Compound	Case	Functional	Shortest centre–ligand Cr–O bond distance [Å]	Largest Cr–O separation between centre and ligand [Å]	Smallest O–Cr–O bond angle [deg]	Maximum bond angle θ(O-Cr-O) [deg]
gaseous CrO2(OEt)2	name: diethoxodioxochromium	ωB97X-D3(BJ)	1.547	1.732	108	112